Calculated properties

gaseous Mo(CF3)F5⁻ (doublet, anion of: pentafluoro(trifluoromethyl)molybdenum) was studied in ωB97X-D3(BJ), where its min. Hirshfeld spin pop. per terminal F on central Mo equals -0.01 and its max. Hirshfeld spin on one terminal F atom at the central Mo equals 0.07.